Simulation summary

Formula  Space group  Functional  G_VRH [GPa]  Young's modulus E in the Hill approximation [GPa]  c11 [GPa]  c12 [GPa]  c13 [GPa]  c33 [GPa]
tetragonal ZnGa2SnN4  I-4, No. 82  PET-OMAD-S+D3(BJ) (machine-learned potential)  81.03  209.5  234.2  139.3  136.0  227.4